At the GGA-PBE level, In2Ga5AlN8 [P3m1] shows an effective mass of electrons of 0.12 m0.